First-principles data

gaseous LiF, name: lithium fluoride by ωB97M-V//ωB97X-D3(BJ) => lithium 2s content of the orbital containing the added electron in the relaxed negative ion 70 %, excess-electron orbital weight outside the occupied free-atom shells (relaxed anion) 29 %, root-mean-square orbital radius r_rms of the excess electron (relaxed anion) 3.7 Å
gaseous Li(O2CH), name: (formato)lithium by ωB97M-V//ωB97X-D3(BJ) (remark: more diffuse functions might bind the anion more) => lithium 2s content of the orbital containing the added electron in the relaxed negative ion 67 %, excess-electron orbital weight outside the occupied free-atom shells (relaxed anion) 30 %, root-mean-square orbital radius r_rms of the excess electron (relaxed anion) 4.0 Å